- MgIn2SiP4 (I-42m), carriers: electrons: PBEsol, with HSE06's band energies electron mobility from full matrix elements, along the best axis 750 cm²/(V s), electron mobility in the basal plane, where the crystal is tetragonal, trigonal or hexagonal 750 cm²/(V s), electron mobility along c, where the crystal is tetragonal, trigonal or hexagonal 490 cm²/(V s), weighted electron mobility, the mobility times the density-of-states mass to the power 3/2 180 cm²/(V s), momentum relaxation time of electrons 100 fs, size of the Seebeck coefficient with 10¹⁸ electrons per cm³, by that model 320 μV/K